DFT results

Q: What does PBE0-D3(BJ)//ωB97X-D3(BJ) give for the gas-phase dissociative electron attachment e⁻ + SiFCl3 → SiCl3⁻ + F (remark: not checked against measurements)?
A: The thermodynamic threshold energy at 0 K is 3.53 eV.

Q: What does r²SCAN+rVV10 give for an R-type WS<sub>2</sub> homobilayer with AbA BcB stacking (8 GPa pressure applied perpendicular to the layers, first letter is the lowest site, anion sites in capitals) (remark: not checked against measurements)?
A: The interlayer spacing d (between the facing atomic planes) is 2.625 Å, the electrostatic potential jump from the vacuum below to the vacuum above is -141.9 mV, the rigid-layer shear mode frequency is 32.3 1/cm, the interlayer breathing frequency ω<sub>LB</sub> in the rigid-layer model is 57.8 1/cm, the ΔE<sub>VB</sub> at K (two highest valence bands) is 169 meV and the average electrostatic potential at the top-layer atoms relative to the bottom-layer atoms is -140.7 mV.

Task: estimate the rev-vdW-DF2//r²SCAN+rVV10 result for the reaction N-H* + MoCl5 → N-MoCl4* + HCl at a full inhibitor layer of CF3C2H4SH (bound by CF3C2H4SH + NH2* → C3H4SF3* + NH3; 3.4 per nm²) on amorphous Si3N4 with 4.3 NH2 and 4.3 NH per nm² (1.16 nm² cell) (remark: not checked against measurements; from a constrained structure, not a true saddle; its edge-sharing tetrahedra may be unusually reactive; one patch of a glass that a learned potential made; the slab has a lower form).
Answer: E<sub>TS</sub> − E(separated reactants) 0.77 eV, activation energy from the adsorbed state 1.28 eV and inhibitor-induced shift in transition-state energy (inhibited minus uninhibited surface, each at its best site) 1.61 eV

Task: estimate the r²SCAN+rVV10 result for rock salt Al0.83Sc0.17N with O on 12.5% of the anion sites and compensating vacancies on 4.17% of the cation sites (stress-free, one quasi-random Al38Sc8N42O6 cell) (remark: not checked against measurements).
Answer: a-axis lattice constant 4.122 Å